Calculated properties

Task: estimate the PBEsol on HSE06 bands + SOC result for LiZrRhSn (No. 216) ((001)-plane biaxial strain: -2.25%).
Answer: orientation-averaged mobility of holes at 300 K 30.74 cm²/Vs, 300 K average hole mobility in the plane of the applied strain 34.21 cm²/Vs and μ_h (300 K, perpendicular to the strained plane) 23.80 cm²/Vs

Task: estimate the PBEsol on HSE06 bands + SOC result for BSe (R-3m) (at 1.5 GPa) (remark: doubtful).
Answer: orientation-averaged mobility of holes at 300 K 472.0 cm²/Vs and 300 K hole mobility along the crystallographic c axis 790.8 cm²/Vs